Relaxed structures from a DFT study of Ru on Si's site at the 90° Shockley partial in Si (Fd-3m)

They can include metastable forms and reference structures, such as a clean host or a free molecule. Learned potentials proposed many of the starting structures, and made any amorphous part.

The defect in the dipole's cell (RuSi575, charge -2), relaxed in r2SCAN:
576
Lattice="18.8433 -18.9121 -0.0004 21.0148 18.9121 -0.0003 0 0 15.3992" pbc="T T T"
Si 16.462 -12.985 0.039
Si 23.087 -12.985 0.047
Si 18.675 -12.197 0.037
Si 25.259 -12.145 0.044
Si 11.932 -9.85 0.025
Si 18.644 -9.837 -0.001
Si 25.234 -9.808 0
Si 7.473 -6.661 0.046
Si 9.704 -5.79 0.044
Si 30.737 3.375 0.038
Si 30.722 5.79 0.029
Si 32.951 6.664 0.037
Si 26.261 9.03 0.004
Si 21.789 9.846 0.001
Si 28.495 9.851 0.027
Si 15.159 12.183 0.041
Si 21.751 12.208 0.037
Si 17.338 13.003 0.037
Si 23.968 12.994 0.046
Si 21.007 -16.15 0.095
Si 16.559 -15.345 0.074
Si 29.612 -3.571 0.054
Si 9.694 -3.372 0.066
Si 31.808 -2.875 0.099
Si 5.064 -2.749 0.104
Si 37.964 -0.389 0.149
Si 35.366 2.765 0.08
Si 8.648 2.9 0.131
Si 4.34 3.572 0.1
Si 17.238 15.355 0.087
Si 23.868 15.355 0.087
Si 19.416 16.161 0.087
Si 2.475 0.403 0.18
Si 35.722 0.41 0.187
Si 31.479 -0.573 0.349
Si 4.734 -0.393 0.254
Si 9.088 0.621 0.532
Si 29.29 -0.315 1.248
Si 11.358 0.63 1.427
Si 15.755 -0.394 1.698
Si 13.152 -3.472 1.825
Si 19.922 -3.535 1.843
Si 15.453 -2.739 1.825
Si 22.161 -2.728 1.848
Si 22.502 -0.389 1.793
Si 18.02 0.395 1.765
Si 24.814 0.361 1.821
Si 18.298 2.745 1.823
Si 25.029 2.713 1.84
Si 11.777 2.913 1.788
Si 20.538 3.542 1.839
Si 13.991 3.602 1.809
Si 15.299 -9.835 1.926
Si 21.956 -9.833 1.924
Si 28.52 -9.784 1.88
Si 17.53 -9.049 1.918
Si 24.151 -9.015 1.919
Si 17.567 -6.686 1.88
Si 24.184 -6.666 1.886
Si 30.716 -6.739 1.893
Si 13.085 -5.853 1.879
Si 19.8 -5.894 1.878
Si 26.387 -5.87 1.872
Si 26.47 -3.524 1.857
Si 27.346 3.373 1.899
Si 27.366 5.785 1.893
Si 14.053 5.942 1.851
Si 20.641 5.903 1.872
Si 29.6 6.617 1.948
Si 16.26 6.71 1.871
Si 22.878 6.686 1.884
Si 9.687 6.81 1.869
Si 29.611 9.021 1.949
Si 16.278 9.055 1.911
Si 22.903 9.051 1.919
Si 11.895 9.849 1.882
Si 25.137 9.833 1.93
Si 18.476 9.856 1.919
Si 17.692 -16.141 2.011
Si 19.89 -15.348 2.012
Si 13.099 -13.014 1.966
Si 19.789 -12.99 1.969
Si 15.321 -12.205 1.958
Si 21.987 -12.19 1.966
Si 10.814 -9.029 1.952
Si 10.828 -6.624 1.956
Si 32.903 -5.95 1.968
Si 6.317 -5.891 1.978
Si 32.832 -3.619 2.045
Si 6.243 -3.517 2.016
Si 34.977 -2.757 2.016
Si 8.464 -2.649 2.028
Si 28.617 -2.609 1.997
Si 31.966 2.666 1.994
Si 5.439 2.771 2.036
Si 34.178 3.527 1.99
Si 7.568 3.665 2.043
Si 7.51 5.998 1.974
Si 18.435 12.211 1.959
Si 25.107 12.207 1.964
Si 20.634 13.003 1.966
Si 20.527 15.36 2.009
Si 22.726 16.151 2.018
Si 1.402 -0.4 2.1
Si 34.668 -0.403 2.124
Si 39.005 0.408 2.09
Si 5.803 0.422 2.204
Si 32.427 0.336 2.253
Si 8.084 -0.311 2.39
Si 12.378 -0.302 3.421
Ru 28.585 -0.054 3.421
Si 26.136 -0.374 3.649
Si 14.674 0.408 3.595
Si 12.026 -2.645 3.742
Si 19.104 -0.398 3.693
Si 21.366 0.397 3.695
Si 28.491 2.29 3.719
Si 15.002 2.753 3.724
Si 17.227 3.541 3.749
Si 10.774 3.764 3.739
Si 18.641 -9.84 3.848
Si 25.227 -9.817 3.847
Si 14.17 -9.046 3.845
Si 20.856 -9.044 3.844
Si 27.421 -9.034 3.806
Si 14.201 -6.666 3.808
Si 20.895 -6.684 3.807
Si 27.42 -6.713 3.796
Si 29.624 -5.996 3.812
Si 16.455 -5.898 3.799
Si 23.108 -5.873 3.805
Si 29.621 -3.682 3.827
Si 16.559 -3.535 3.756
Si 23.24 -3.516 3.776
Si 18.822 -2.748 3.758
Si 25.45 -2.676 3.766
Si 21.635 2.75 3.756
Si 23.905 3.519 3.76
Si 17.327 5.899 3.789
Si 23.988 5.885 3.8
Si 10.78 6.069 3.781
Si 26.248 6.642 3.804
Si 19.545 6.696 3.799
Si 12.997 6.754 3.779
Si 26.262 9.029 3.846
Si 12.995 9.076 3.801
Si 19.571 9.056 3.837
Si 15.193 9.85 3.839
Si 21.789 9.845 3.846
Si 21.006 -16.152 3.945
Si 16.544 -15.353 3.928
Si 16.453 -12.991 3.889
Si 23.084 -12.99 3.896
Si 18.669 -12.202 3.887
Si 25.256 -12.152 3.892
Si 11.933 -9.852 3.873
Si 7.475 -6.664 3.896
Si 9.705 -5.791 3.893
Si 9.696 -3.373 3.916
Si 31.721 -2.753 3.932
Si 35.345 2.756 3.932
Si 30.691 3.369 3.874
Si 4.339 3.569 3.95
Si 30.727 5.778 3.871
Si 32.947 6.663 3.883
Si 28.496 9.847 3.874
Si 15.153 12.185 3.883
Si 21.751 12.207 3.884
Si 17.331 13.008 3.888
Si 23.968 12.992 3.892
Si 17.229 15.36 3.934
Si 23.867 15.354 3.935
Si 19.408 16.163 3.94
Si 5.064 -2.75 3.953
Si 30.999 -0.469 3.983
Si 37.927 -0.391 4.023
Si 2.475 0.401 4.032
Si 8.649 2.9 3.98
Si 4.734 -0.393 4.104
Si 35.662 0.396 4.067
Si 9.092 0.62 4.381
Si 11.363 0.631 5.276
Si 28.494 -0.671 5.53
Si 15.751 -0.392 5.546
Si 24.755 0.357 5.488
Si 22.468 -0.389 5.603
Si 18.017 0.395 5.607
Si 11.778 2.914 5.637
Si 27.339 3.382 5.582
Si 28.518 -9.791 5.727
Si 30.724 -6.777 5.728
Si 17.561 -6.692 5.729
Si 24.154 -6.703 5.736
Si 13.084 -5.854 5.728
Si 19.794 -5.899 5.725
Si 26.356 -5.939 5.726
Si 26.411 -3.609 5.691
Si 13.151 -3.473 5.675
Si 19.909 -3.539 5.688
Si 15.452 -2.738 5.673
Si 22.144 -2.733 5.682
Si 18.295 2.745 5.669
Si 25.017 2.708 5.672
Si 20.536 3.542 5.679
Si 13.993 3.602 5.657
Si 27.36 5.785 5.705
Si 14.053 5.942 5.698
Si 20.639 5.903 5.718
Si 16.26 6.709 5.718
Si 22.876 6.688 5.723
Si 9.686 6.805 5.718
Si 11.9 9.82 5.729
Si 13.08 -13.029 5.813
Si 19.783 -12.997 5.818
Si 15.308 -12.217 5.807
Si 21.98 -12.202 5.815
Si 15.292 -9.844 5.774
Si 21.943 -9.849 5.774
Si 17.523 -9.057 5.768
Si 10.812 -9.032 5.799
Si 24.137 -9.044 5.77
Si 10.827 -6.626 5.805
Si 6.318 -5.891 5.825
Si 32.889 -5.938 5.798
Si 32.805 -3.596 5.829
Si 28.642 -2.97 5.812
Si 31.919 2.652 5.817
Si 34.15 3.508 5.843
Si 7.508 5.995 5.823
Si 29.598 6.61 5.783
Si 29.61 9.017 5.798
Si 16.277 9.054 5.757
Si 22.902 9.053 5.764
Si 25.136 9.834 5.771
Si 18.476 9.856 5.766
Si 18.433 12.211 5.805
Si 25.107 12.208 5.81
Si 20.634 13.001 5.813
Si 17.688 -16.145 5.858
Si 19.886 -15.353 5.861
Si 6.244 -3.518 5.864
Si 34.952 -2.752 5.857
Si 8.465 -2.65 5.876
Si 1.402 -0.403 5.949
Si 34.463 -0.422 5.947
Si 39.006 0.406 5.936
Si 5.439 2.769 5.885
Si 7.568 3.662 5.892
Si 20.527 15.357 5.855
Si 22.726 16.149 5.866
Si 32.094 0.27 5.974
Si 5.805 0.421 6.052
Si 8.086 -0.311 6.239
Si 12.379 -0.301 7.272
Si 14.674 0.411 7.446
Si 19.099 -0.398 7.537
Si 25.605 -0.403 7.523
Si 27.844 0.337 7.496
Si 21.362 0.402 7.531
Si 16.452 -5.901 7.648
Si 16.556 -3.537 7.605
Si 23.186 -3.54 7.621
Si 25.402 -2.758 7.61
Si 18.818 -2.749 7.607
Si 12.027 -2.644 7.591
Si 28.351 2.666 7.599
Si 15.001 2.757 7.575
Si 21.625 2.753 7.601
Si 17.226 3.54 7.597
Si 23.892 3.528 7.588
Si 10.775 3.762 7.589
Si 17.326 5.898 7.638
Si 23.983 5.893 7.642
Si 10.781 6.068 7.631
Si 26.243 6.644 7.631
Si 13 6.746 7.631
Si 19.544 6.696 7.647
Si 16.448 -12.997 7.737
Si 23.082 -12.995 7.746
Si 18.664 -12.208 7.736
Si 25.254 -12.162 7.743
Si 11.926 -9.857 7.724
Si 18.634 -9.847 7.698
Si 25.223 -9.83 7.699
Si 14.165 -9.052 7.695
Si 20.848 -9.054 7.694
Si 27.419 -9.056 7.66
Si 7.474 -6.662 7.744
Si 14.198 -6.669 7.657
Si 20.877 -6.696 7.658
Si 27.419 -6.74 7.651
Si 29.649 -6.103 7.676
Si 23.088 -5.894 7.656
Si 9.705 -5.79 7.742
Si 29.661 -3.816 7.711
Si 30.707 3.359 7.732
Si 30.707 5.779 7.726
Si 32.939 6.654 7.735
Si 26.26 9.032 7.686
Si 12.999 9.066 7.655
Si 19.57 9.056 7.685
Si 21.788 9.845 7.693
Si 28.495 9.849 7.72
Si 15.192 9.853 7.682
Si 15.149 12.192 7.715
Si 21.751 12.206 7.731
Si 17.329 13.009 7.732
Si 23.968 12.992 7.739
Si 21.006 -16.155 7.793
Si 16.539 -15.358 7.773
Si 9.696 -3.373 7.765
Si 31.765 -2.882 7.81
Si 5.065 -2.751 7.801
Si 37.884 -0.397 7.836
Si 35.338 2.751 7.771
Si 8.65 2.899 7.83
Si 4.338 3.565 7.799
Si 17.221 15.362 7.772
Si 23.868 15.353 7.781
Si 19.402 16.161 7.78
Si 2.481 0.399 7.876
Si 35.593 0.383 7.852
Si 4.739 -0.395 7.951
Si 31.259 -0.6 8.103
Si 9.093 0.62 8.231
Si 11.364 0.631 9.127
Si 29.052 -0.649 9.159
Si 15.753 -0.392 9.396
Si 26.421 -3.595 9.539
Si 13.152 -3.471 9.525
Si 19.895 -3.542 9.543
Si 15.453 -2.738 9.524
Si 22.127 -2.738 9.543
Si 22.365 -0.384 9.494
Si 18.019 0.395 9.459
Si 24.599 0.413 9.468
Si 18.294 2.746 9.52
Si 24.962 2.755 9.534
Si 11.779 2.914 9.489
Si 20.533 3.545 9.529
Si 27.265 3.5 9.534
Si 13.993 3.605 9.511
Si 15.292 -9.841 9.625
Si 21.945 -9.847 9.624
Si 28.521 -9.799 9.583
Si 17.523 -9.056 9.618
Si 24.14 -9.04 9.619
Si 30.744 -6.81 9.606
Si 17.557 -6.692 9.58
Si 24.16 -6.698 9.584
Si 13.085 -5.853 9.578
Si 19.788 -5.901 9.578
Si 26.366 -5.931 9.571
Si 28.637 -2.919 9.569
Si 14.052 5.947 9.557
Si 20.637 5.905 9.567
Si 27.33 5.872 9.582
Si 29.594 6.625 9.643
Si 16.261 6.709 9.567
Si 22.874 6.691 9.572
Si 9.687 6.798 9.571
Si 29.609 9.03 9.649
Si 16.276 9.055 9.602
Si 22.9 9.055 9.613
Si 11.91 9.794 9.595
Si 25.134 9.836 9.617
Si 18.476 9.854 9.615
Si 17.688 -16.145 9.702
Si 19.886 -15.353 9.708
Si 13.087 -13.021 9.664
Si 19.783 -12.997 9.666
Si 15.314 -12.213 9.657
Si 21.981 -12.201 9.664
Si 10.813 -9.027 9.65
Si 10.827 -6.622 9.655
Si 32.914 -5.976 9.661
Si 6.317 -5.89 9.675
Si 32.854 -3.643 9.718
Si 6.244 -3.517 9.714
Si 34.984 -2.758 9.718
Si 8.465 -2.649 9.726
Si 31.948 2.659 9.686
Si 5.439 2.767 9.735
Si 34.172 3.518 9.69
Si 7.568 3.66 9.743
Si 7.509 5.991 9.675
Si 18.433 12.21 9.651
Si 25.106 12.209 9.657
Si 20.633 13 9.66
Si 20.525 15.358 9.698
Si 22.725 16.147 9.711
Si 1.393 -0.404 9.78
Si 34.594 -0.411 9.841
Si 38.991 0.403 9.752
Si 5.807 0.42 9.901
Si 32.304 0.31 9.969
Si 8.088 -0.311 10.089
Si 12.381 -0.301 11.123
Si 28.047 0.318 11.102
Si 25.751 -0.392 11.321
Si 14.677 0.409 11.298
Si 12.028 -2.644 11.442
Si 19.072 -0.396 11.408
Si 21.318 0.411 11.426
Si 28.398 2.659 11.434
Si 15.003 2.754 11.427
Si 10.776 3.762 11.441
Si 18.64 -9.84 11.548
Si 25.226 -9.823 11.549
Si 14.168 -9.048 11.546
Si 20.854 -9.046 11.544
Si 27.422 -9.046 11.509
Si 14.198 -6.667 11.508
Si 20.886 -6.688 11.507
Si 27.424 -6.726 11.501
Si 29.644 -6.05 11.51
Si 16.452 -5.9 11.5
Si 23.1 -5.884 11.504
Si 29.649 -3.748 11.515
Si 16.553 -3.537 11.458
Si 23.204 -3.527 11.469
Si 18.813 -2.749 11.465
Si 25.426 -2.737 11.453
Si 21.609 2.762 11.461
Si 17.228 3.542 11.45
Si 23.872 3.549 11.468
Si 17.328 5.901 11.489
Si 23.971 5.911 11.503
Si 10.781 6.067 11.486
Si 19.547 6.695 11.5
Si 26.223 6.686 11.51
Si 12.999 6.752 11.495
Si 12.997 9.074 11.531
Si 19.571 9.055 11.536
Si 26.252 9.061 11.547
Si 15.199 9.837 11.538
Si 21.789 9.844 11.545
Si 21.005 -16.153 11.641
Si 16.556 -15.348 11.622
Si 16.457 -12.988 11.587
Si 23.083 -12.992 11.596
Si 18.672 -12.201 11.586
Si 25.256 -12.157 11.593
Si 11.93 -9.85 11.574
Si 7.474 -6.657 11.596
Si 9.705 -5.788 11.593
Si 9.696 -3.371 11.616
Si 35.36 2.762 11.625
Si 30.731 3.382 11.585
Si 4.338 3.567 11.648
Si 30.717 5.797 11.578
Si 32.949 6.663 11.586
Si 28.495 9.856 11.575
Si 15.166 12.168 11.579
Si 21.75 12.206 11.581
Si 17.34 13.001 11.587
Si 23.968 12.989 11.591
Si 17.243 15.354 11.633
Si 23.867 15.352 11.631
Si 19.42 16.159 11.634
Si 31.783 -2.888 11.659
Si 5.063 -2.751 11.65
Si 37.953 -0.392 11.695
Si 2.472 0.399 11.715
Si 35.703 0.406 11.726
Si 8.65 2.899 11.682
Si 4.732 -0.394 11.796
Si 31.338 -0.601 11.985
Si 9.092 0.619 12.083
Si 29.081 -0.605 12.915
Si 11.363 0.63 12.978
Si 15.748 -0.392 13.254
Si 22.433 -0.383 13.328
Si 18.011 0.397 13.329
Si 24.704 0.4 13.289
Si 11.779 2.912 13.339
Si 28.52 -9.785 13.435
Si 17.564 -6.687 13.43
Si 24.172 -6.682 13.434
Si 13.085 -5.852 13.429
Si 19.797 -5.895 13.428
Si 26.377 -5.906 13.419
Si 26.448 -3.566 13.387
Si 13.151 -3.471 13.377
Si 19.909 -3.536 13.392
Si 28.662 -2.861 13.411
Si 15.452 -2.738 13.378
Si 22.147 -2.731 13.393
Si 18.292 2.747 13.376
Si 24.987 2.749 13.381
Si 20.532 3.546 13.396
Si 27.285 3.49 13.373
Si 13.995 3.599 13.362
Si 14.056 5.939 13.408
Si 20.637 5.906 13.426
Si 27.34 5.866 13.422
Si 16.262 6.708 13.421
Si 22.873 6.692 13.44
Si 9.688 6.809 13.422
Si 13.098 -13.01 13.516
Si 19.79 -12.991 13.517
Si 15.323 -12.204 13.507
Si 21.987 -12.194 13.515
Si 15.298 -9.834 13.475
Si 21.952 -9.838 13.474
Si 17.529 -9.05 13.468
Si 10.815 -9.026 13.501
Si 24.147 -9.027 13.469
Si 30.714 -6.727 13.476
Si 10.828 -6.621 13.506
Si 32.917 -5.982 13.509
Si 6.316 -5.889 13.527
Si 31.971 2.676 13.537
Si 34.19 3.532 13.541
Si 7.51 5.998 13.525
Si 29.6 6.628 13.497
Si 29.611 9.032 13.5
Si 16.28 9.053 13.462
Si 22.9 9.056 13.47
Si 25.134 9.838 13.485
Si 11.893 9.855 13.453
Si 18.48 9.852 13.468
Si 18.439 12.207 13.507
Si 25.105 12.211 13.516
Si 20.638 12.999 13.514
Si 17.698 -16.14 13.556
Si 19.894 -15.347 13.559
Si 32.863 -3.659 13.568
Si 6.241 -3.516 13.564
Si 34.991 -2.759 13.564
Si 8.463 -2.649 13.576
Si 1.415 -0.401 13.639
Si 39.027 0.411 13.619
Si 5.438 2.77 13.585
Si 7.567 3.665 13.593
Si 20.532 15.356 13.556
Si 22.731 16.148 13.565
Si 34.668 -0.402 13.673
Si 5.798 0.421 13.75
Si 32.414 0.342 13.793
Si 8.081 -0.31 13.938
Si 28.074 0.339 14.851
Si 12.376 -0.303 14.975
Si 25.797 -0.382 15.194
Si 14.669 0.407 15.152
Si 16.562 -3.534 15.308
Si 23.223 -3.518 15.322
Si 18.826 -2.746 15.315
Si 25.448 -2.723 15.309
Si 12.025 -2.645 15.293
Si 19.113 -0.395 15.254
Si 21.384 0.397 15.278
Si 28.401 2.661 15.283
Si 15.002 2.751 15.278
Si 21.633 2.751 15.313
Si 17.225 3.542 15.304
Si 23.902 3.522 15.331
Si 10.774 3.763 15.289
Si 17.327 5.899 15.342
Si 10.781 6.069 15.333
Si 12.997 6.756 15.334
Si 14.171 -9.046 15.396
Si 20.858 -9.041 15.394
Si 27.429 -9.02 15.36
Si 14.202 -6.664 15.358
Si 20.894 -6.682 15.357
Si 27.433 -6.695 15.354
Si 16.457 -5.897 15.35
Si 23.108 -5.874 15.354
Si 29.619 -5.917 15.39
Si 23.987 5.889 15.357
Si 26.247 6.641 15.378
Si 19.544 6.698 15.354
Si 12.995 9.08 15.364
Si 19.572 9.057 15.39
Si 15.196 9.848 15.392
